CdHg3S2Te2 (space group R3m), neutral Cd vacancy, 32-atom cell, from the pure elements / DFT-PBEsol (remark: doubtful) / E_f 1.51 eV
Sc2Ni6Si, (100)-oriented film, thickness: approx. 8 Å, indexing: ordered cell, substitution: Pt for outermost Ni / DFT-PBEsol / density of states N(E) averaged over approximately EF ± 0.2 eV 0.617 states/eV per atom
TaIr (space group Pmma, #51), Au substituting for Ir (site 1 of 2), 1 in every 12 substituted / r2SCAN+rVV10 / energy of substitution 1.28 eV
HfCoSi (space group Pnma, #62), Pd substituting for Co, 1 in every 8 substituted / DFT-HSE06 / density of states N(E) averaged over approximately EF ± 0.4 eV 0.444 states/eV per atom
cadmium stannate (Cd2SnO4) (space group C2/m, #12), (110) surface plane, thickness t = 12.5 Å / r2SCAN+rVV10 / IP 6.61 eV
SnGe3Se4S4 (space group P1, #1) / DFT (LDA) (remark: doubtful: it includes the strain energy of another functional's geometry) / mixing energy relative to GeSeS and SnSeS in the Pc structure 0.304 meV/atom
MoGa2SbO8 (space group Cmmm) / DFT-r2SCAN (remark: not the ground state; doubtful: two programs disagree under PBEsol) / net spin moment 0.08 Bohr magnetons per atom
CsBC2F8 (space group P21/m, #11), (010) surface plane, thickness t = 7.5 Å / DFT-HSE06 / calculated lowest direct bandgap 7.748 eV
TiNi3Zn2 (space group P-3m1), (10-10) surface, 3.5 Å film / BEEF-vdW / work function Φ 3.89 eV
SnGe6Se3Te4 (space group Cm, #8) / DFT-PBEsol / unit cell dimension a 7.287 Å / length of lattice vector b 4.104 Å / unit-cell parameter c 23.54 Å
Nb7Ru (space group I4/mmm) / DFT-r2SCAN / density of states N(E) averaged over approximately EF ± 0.4 eV 0.858 states/eV per atom
SrZn3 (space group R-3m, #166), (11-20) surface plane, thickness t = 8.6 Å / DFT (LDA) (remark: doubtful: it includes the strain energy of another functional's geometry) / surface energy σ 0.94 J m⁻²
hexagonal yttrium indium oxide (space group P63cm, #185), Ba substituting for Y (site 2 of 2), 1 in every 6 substituted / DFT-PBEsol / net μ_spin per cell 1 μ_B / maximum atom-resolved spin moment 0.084 μ_B
Ca2Pt3PdSi4 (space group C222), neutral Pd-on-Ca antisite, 30-atom cell / DFT-r2SCAN / average outward relaxation of the first-neighbor shell around the defect -0.019 Å / max. displacement of host atoms 0.151 Å
Y3NiCu2Al3 (space group P31m, #157), neutral antisite Cu on the Y sublattice, 27-site supercell / DFT-r2SCAN / density of states N(E) averaged over approximately EF ± 0.4 eV 0.648 states/eV per atom
MnPSe4 (space group C2/m), sheet, 1 layer / GAM (remark: doubtful: it includes the strain energy of another functional's geometry) / ΔEf 0.06 eV per atom
Ti2MnF9 (space group P-3m1), Cl substituting for F (next to 1 Mn and 1 Ti), 1 in 27 / r2SCANh / calculated maximum bandgap in the neighbourhood of the Fermi energy 1.630 eV / calculated E_LUMO − E_HOMO 0.489 eV / net μ_spin per cell 18 μ_B / maximum atom-resolved spin moment 4.434 μ_B
Au2AgIn (space group I-4m2, #119), (100) surface plane, thickness t = 10.2 Å / r2SCAN+SOC (remark: doubtful: it includes the strain energy of another functional's geometry) / surface energy σ 0.96 J m⁻²
PtCuAl (space group F-43m, #216), (110) surface plane, thickness t = 6.1 Å / r2SCAN+SOC / density of states N(E) averaged over approximately EF ± 0.2 eV 0.300 states/eV per atom
Cu2HgSiS3Te (space group Cm, #8), Ga substituting for Si, 1 in every 4 substituted / r2SCAN+D3(BJ) (remark: doubtful: it includes the strain energy of another functional's geometry) / energy of substitution -0.12 eV
HfRhNi2 (space group P4/mmm, #123), neutral vacant Rh site, relative to the pure elements, supercell of 32 atoms / optPBE-vdW (remark: doubtful: it includes the strain energy of another functional's geometry) / E_f 1.88 eV
YLuCl3F3 (space group Fmm2, #42) / DFT-r2SCAN / cell volume per atom 26.6 Å³/atom
hafnium disulfide (HfS2) (space group R-3m, #166), 2D sheet, 4L / HSE12 / IP 7.19 eV
Sc6Zn7 (space group R-3m, #166) / DFT-HSE06 / calculated band-gap energy 0.00 eV
Zr2AuC (space group P63/mmc, #194), neutral vacant C site, 32-site supercell / r2SCAN+SOC / density of states N(E) averaged over approximately EF ± 0.4 eV 0.659 states/eV per atom
wurtzite AlN (space group P63mc), Pd substituting for Al, 1 in 36 / DFT-PBEsol / energy of substitution 7.13 eV
NaIrPb2O6 (space group R3, #146), neutral vacant Na site, 40-site supercell / DFT-HSE06 / density of states N(E) averaged over approximately EF ± 0.4 eV 0.336 states/eV per atom
In3GaO6 (space group R-3), Zn substituting for Ga (site 2 of 2), 1 in 4 / BLYP+U / net μ_spin per cell 0.997 μ_B / maximum atom-resolved spin moment 0.088 μ_B
Y3PtAl3Ge2 (space group P-62m, #189), (10-10) surface plane, thickness t = 18.0 Å / DFT-HSE06 (remark: doubtful: it includes the strain energy of another functional's geometry) / surface energy σ 1.04 J m⁻²
Ga7AlP7As (space group Cm), N substituting for P (site 1 of 7), 1 in 14 / DFT-PBEsol / energy of substitution 0.93 eV
Na9Ta2VTe12 (space group P3m1, #156) / DFT-PBEsol / ΔEf -0.55 eV per atom
W5Mo (space group C2/m), (110) surface, 12.0 Å film / DFT-PBEsol / density of states N(E) averaged over approximately EF ± 0.2 eV 0.725 states/eV per atom